Ca4BiTe2Br (Cccm) | WC | direction-averaged hole mass m$_{h}$ (harmonic mean): 0.236 m_e